First-principles data

Task: estimate the the learned potential PET-OMATPES, at its own relaxed structure and not DFT's result for Fe2Ga4Mn2Th (space group P4mm, tetragonal).
Answer: equilibrium volume predicted by a machine-learned interatomic potential 16.47 Å3/atom, ML-potential energy of formation for structures optimised with the same potential -0.270 eV/atom and energy relative to competing phases from a machine-learning potential at its own optimized geometries 119 meV/atom

Task: estimate the r2SCAN meta-GGA result for BaCr2OS2 (space group P4/mmm, tetragonal).
Answer: magnetic moment per atom 0.00 μB/atom

Q: What does r2SCAN meta-GGA give for Cu2Mn8Se9 (space group Cm, monoclinic)?
A: The magnetic moment per atom is 0.00 μB/atom.

Task: estimate the DFT (PBEsol) result for KAu3(CN)4 (space group R-3m).
Answer: formation energy from the elements 0.22 eV/atom

Task: estimate the r2SCAN+U result for CsF4V (space group P4/mmm, tetragonal).
Answer: density ρ 4.23 g/cm3 and energy above the lowest-energy combination of other phases 6 meV/atom

Q: What does HSE06 hybrid DFT give for KNaO (space group P-43m)?
A: The calculated E_g is 3.31 eV.

Task: estimate the r2SCAN+D4 result for ZrNbI5 (space group P1).
Answer: formation energy from the elements -0.86 eV/atom

Q: What does HSE06 hybrid DFT give for Au3BiSe3 (space group R3c, rhombohedral)?
A: The calculated minimum direct energy gap is 1.43 eV.

Q: What does r2SCAN meta-GGA give for F6Rb2Th (space group P-62m, hexagonal)?
A: The G is 20 GPa and the tensile modulus is 54 GPa.

Q: What does r2SCAN meta-GGA give for NdPt2Zn4 (space group P42/mnm, tetragonal)?
A: The mean atomic volume is 17.2 Å3/atom.

Task: estimate the r2SCAN meta-GGA result for Ag2Ge2Sr (space group I4/mmm, tetragonal).
Answer: G 36 GPa and tensile modulus 91 GPa

Q: What does r2SCAN+rVV10 give for AgInS4Zn2 (space group Pc, monoclinic)?
A: The mean atomic volume is 21.6 Å3/atom.

Task: estimate the r2SCAN meta-GGA result for Li2O3Ti (space group C2/c, monoclinic).
Answer: mean atomic volume 8.6 Å3/atom

Q: What does LDA against the same mixture give for CMgN2 (space group R-3m, rhombohedral) (compare: mixture)?
A: The E(compound) − E(competing-phase mixture) in DFT-LDA is -318 meV/atom.

Experiment gives Al2Ba3O6 (Pa-3) a formation enthalpy of -3522.5 kJ/mol (298 K).
Q: What does r2SCAN meta-GGA give for Al2Ba3O6 (space group P-1, triclinic)?
A: The formation energy from the elements is -3.11 eV/atom.

Task: estimate the r2SCAN+U+rVV10 result for FeVO3 (space group R-3).
Answer: formation energy from the elements -2.13 eV/atom

Q: What does r2SCAN meta-GGA give for Ge2Ru2Tl (space group I4/mmm, tetragonal)?
A: The formation energy from the elements is 0.05 eV/atom.

Q: What does DFT (PBE) give for As2CaO6 (space group P-31m, trigonal)?
A: The G is 63.2 GPa and the tensile modulus is 160 GPa.

Q: What does r2SCAN meta-GGA give for Mn3FeCo8Si4 (space group Pm-3m)?
A: The density ρ is 7.66 g/cm3, the energy above the lowest-energy combination of other phases is -2 meV/atom, the cohesive energy per atom is 4.91 eV/atom and the density of states at the Fermi energy is 0.22 per eV per atom.

Task: estimate the PBEsol against the same mixture result for ordered MoTe1.5Se0.5 (space group R3m, rhombohedral) (compare: mixture).
Answer: ΔE vs. competing-phase mixture (PBEsol) 11 meV/atom

Task: estimate the DFT (PBE) result for HLaSe (space group P-62m, hexagonal).
Answer: mean atomic volume 20.8 Å3/atom

Task: estimate the r2SCAN meta-GGA result for C2SiV (space group R-3m, rhombohedral).
Answer: density ρ 4.94 g/cm3, energy above the lowest-energy combination of other phases 581 meV/atom, cohesive energy per atom 6.01 eV/atom and density of states at the Fermi energy 0.31 per eV per atom

Q: What does r2SCAN+rVV10 give for Al4As5Tl (space group I-4, tetragonal)?
A: The mean atomic volume is 23.9 Å3/atom.

Task: estimate the r2SCAN meta-GGA result for CsK2RuO4 (space group P-1).
Answer: magnetic moment per atom 0.00 μB/atom